Sr₂Te₃O₈ (C2/c)
functional: r2SCAN meta-GGA
Pugh's ratio B/G: 2.07
longitudinal wave speed c_L: 2.81 km s⁻¹
shear sound velocity: 1.52 km s⁻¹
Debye-averaged speed of sound: 1.70 km s⁻¹
T_Debye: 181 K
minimum lattice thermal conductivity κ_min: 0.42 W/mK

Mn4Co8Ge3Si (R-3m)
functional: r2SCAN meta-GGA
Mn–Co nearest-neighbor distance: 2.39 angstrom
Co–Si nearest-neighbor distance: 2.40 angstrom
Co–Ge nearest-neighbor distance: 2.45 angstrom

Ba₃Te₂Se (P3̄m1)
functional: r2SCAN+rVV10
bulk modulus K: 35 GPa

Y₆RuO₁₂ (R3̄)
functional: HSE06 hybrid DFT
effective mass of holes m_h along the highest-mass direction: 3.7 m₀
hole density-of-states effective mass: 3.7 m₀
VB effective density of states at 300 K: 1.8e+20 cm⁻³

C₅H₅NO₂ (P2₁2₁2₁)
functional: r2SCAN+rVV10
formation energy from the elements: -0.39 eV per atom

Sr₂AgAl₄Ge₃ (P4̄m2)
functional: r2SCAN meta-GGA
principal component of the electric field gradient at the strontium site: 1.88 ×10²¹ V/m²
asymmetry parameter of the electric field gradient at Sr: 0.74
magnitude of the Sr quadrupole coupling constant: 13.9 MHz
position of the highest-frequency peak in the strontium NQR spectrum: 2.21 MHz
principal component of the electric field gradient at the silver site: -9.71 ×10²¹ V/m²
asymmetry parameter of the electric field gradient at Ag: 0.00

Nb4MoRu (P4/mmm)
functional: r2SCAN meta-GGA
imaginary dielectric function ε_2 (interband only) at 0.5 eV: 90
imaginary dielectric function ε_2 (interband only) at 0.75 eV: 58
imaginary dielectric function ε_2 (interband only) at 1 eV: 48
imaginary dielectric function ε_2 (interband only) at 1.25 eV: 40
imaginary dielectric function ε_2 (interband only) at 1.5 eV: 35
imaginary dielectric function ε_2 (interband only) at 2 eV: 33

ScMgIr (P6̄2m)
functional: r2SCAN meta-GGA
calculated SOC-corrected band gap: 0.00 eV